DFT results

formula  space group  case  theory  remark  result
triclinic In2AlGaS6  P1  -  DFT (PBEsol)  -  static dielectric constant 10
orthorhombic WAu3  Pmmm  in the WPt3 lattice  PET-OMAD-S (machine-learned potential)  -  lowest optical phonon at the zone centre (negative if imaginary) 81.03 cm⁻¹
PbB2Se4  I422  -  AFQMC  -  cohesive energy 3.994 eV/atom
orthorhombic NbNiIrPt  Pmmm  -  DFT (PBEsol)  -  density of states within about 0.2 eV of the Fermi level 0.393 states/eV per atom; mean Fermi velocity 3.451 10⁵ m/s; shear modulus (Hill average) 138.6 GPa; Young's modulus (Hill average) 357.7 GPa; Poisson's ratio (Hill average) 0.290; longitudinal speed of sound in a polycrystal 5.432 km/s
tetragonal Al2CO  I-42d  -  DSH  -  calculated smallest direct gap 3.834 eV
RuRh4Co5  P4/mmm  -  LDA (VWN)  -  magnetic moment 1.3 μB per atom
tetragonal LiAgGa2S4  I-42m  -  hybrid DFT (HSE06)  without LO-TO splitting  highest zone-center phonon 382 cm⁻¹
Mg5ZnTe6  P31m  -  TASK  -  electron effective mass 0.42 electron masses
orthorhombic Al5Ge  Cmmm  -  AM05  -  density of states within about 0.2 eV of the Fermi level 0.406 states/eV per atom
triclinic Cu2GaAlOSe3  P1  in the Cu2InAlOSe3 lattice  DFT (PBEsol)  without LO-TO splitting  highest zone-center phonon 700 cm⁻¹
monoclinic Sc6As3Te2Se  C2/m  -  DFT (PBEsol)  -  bulk modulus 83 GPa
rhombohedral SrCu4P2  R-3m  -  MACE-MPA-0 (machine-learned potential)  -  elastic constant C44 32.79 GPa; Poisson's ratio (Hill average) 0.341; longitudinal speed of sound in a polycrystal 4.571 km/s; transverse speed of sound in a polycrystal 2.245 km/s; elastic Debye temperature 298.0 K
trigonal MgZn2SeTe2  P3m1  in the CdZn2SeTe2 lattice  r²SCAN+D3(BJ)  -  calculated smallest direct gap 1.219 eV
monoclinic Lu2Si2O7  P21/c  -  DFT (PBEsol)  doubtful  hole mass (harmonic mean over directions) 1.811 m_e
orthorhombic VRu2  Immm  biaxially strained by +0.8% in the (100) plane  DFT (PBEsol)  -  density of states within about 0.2 eV of the Fermi level 1.380 states/eV per atom; mean Fermi velocity 3.272 10⁵ m/s; energy relative to the unstrained cell 2.523 meV/atom; mean in-plane stress, positive in tension 4.000 GPa
trigonal Ba3FeBi2O9  P-3m1  -  HISS  -  volume 15 Å³ per atom